Computed values

DFT (r2SCAN) run on diffusive transport of In in a bulk bcc Mo matrix (remark: this method missed its lab check) finished: energy of substitutional In above the most favourable In configuration there = 0.00 eV, excess energy of the In_Mo–V_Mo defect complex over the most favorable In state there = 2.49 eV